Ga2CdZnZr8 (space group P422) by DFT (PBEsol) → calculated band gap 0.0 eV
Al5CoMo (space group P4/mmm) by r2SCAN+SOC → density of states within about 0.2 eV of the Fermi level 0.437 states/eV per atom, largest spin moment on one atom 0.906 μB, largest orbital moment on one atom, in size 0.026 μB
Ni7Ag (space group P4/mmm), on the lattice of AgCu7 by EAM (force field) (remark: without LO-TO splitting) → highest zone-center phonon frequency 264 cm-1
Sn3HfO8 (space group P2/m) by r2SCAN+D3(BJ) → calculated smallest direct gap 2.450 eV
ZnAuTi2 (space group I4/mmm) by WC → density of states within about 0.2 eV of the Fermi level 1.112 states/eV per atom, mean Fermi velocity 3.853 10⁵ m/s
LaRbKCsI6 (space group R3) by DFT (PBEsol) → bulk modulus 8 GPa
Cd2Y (space group P6/mmm) by DFT (PBEsol) → resistivity from phonons at 300 K (in the basal plane) 28.39 μΩ cm, resistivity from phonons at 300 K (along c) 21.48 μΩ cm, electron-phonon coupling constant λ 0.541, electrons' mean free path at 300 K 5.075 nm
NbAlBa2O6 (space group Fm-3m) by DFT (PBEsol) (remark: doubtful) → mean electron effective mass 0.96 m_e
BiLi2CsBr6 (space group R-3), +0.5% biaxial strain in the (10-10) plane by HSE03 → calculated smallest direct gap 4.099 eV
MgCdSnSeS2 (space group Cm) by DFT (PBEsol) → bulk modulus 69 GPa
Ti3Se (space group Cmcm) by r2SCAN meta-GGA → lowest optical phonon at the zone centre (negative if imaginary) 102.9 cm⁻¹
Au5Sc (space group F-43m) by SevenNet-0 (machine-learned potential) → lowest optical phonon at the zone centre (negative if imaginary) -49.87 cm⁻¹
Al2Cu3Ag2 (space group C2/m) by r2SCAN meta-GGA (remark: without LO-TO splitting) → highest zone-center phonon frequency 273 cm-1
CaCdAsH (space group P63mc), +1.5% uniaxial strain along [11-20] by DFT (PBEsol) (remark: doubtful) → static dielectric constant 17
MnCd2I5Cl (space group Cm), +1.5% uniaxial strain along [100] by rVV10 → volume 34 Å³/atom
Sc3PtRh2Ga3 (space group P-62m) by DFT-LDA (remark: doubtful: it includes the strain energy of another functional's geometry) → formation energy -0.9 eV/atom
NbHfZrN3 (space group P3m1), -2.25% biaxial strain in the (0001) plane by DFT-LDA (remark: doubtful) → energy relative to the unstrained cell 18.19 meV/atom
BeSrBaAs2 (space group Cmc21) by r2SCAN meta-GGA → volume 29 Å³/atom
Ta2Li2SeS3 (space group P3m1), -1.5% uniaxial strain along [1-100] by DFT (PBEsol) → static dielectric constant 15
MgCdIn4O8 (space group F-43m) by DFT (PBEsol) → lowest optical phonon at the zone centre (negative if imaginary) 81.29 cm⁻¹, mean electronic relative permittivity 4.513, mean lattice thermal conductivity at 300 K 13.27 W/(m K), mean lattice thermal conductivity at 300 K with a single isotope of each element 13.36 W/(m K), long-wavelength refractive index (mean over directions) 2.124, birefringence (extraordinary less ordinary index) 0.000
NiPtAgW (space group I-4m2), on the lattice of WRhPtNi by DFT-LDA → net magnetic moment 0.0 μB/atom
TiRu2IrAl2 (space group Cmmm) by r2SCAN meta-GGA → formation energy -0.9 eV/atom
AuSrBaP (space group F-43m) by DFT (PBEsol) (remark: without LO-TO splitting) → highest zone-center phonon frequency 152 cm-1
AuSrO2 (space group C2/m) by DFT (PBEsol) → formation energy -1.6 eV/atom